- TeSe2 (No. 5): r2SCAN+rVV10 elastic constant (C11) 23.3 GPa, elastic constant (C12) 10.2 GPa, elastic constant (C13) 23.7 GPa, elastic constant (C22) 27.2 GPa, elastic constant (C23) 20.8 GPa, elastic constant (C33) 80.5 GPa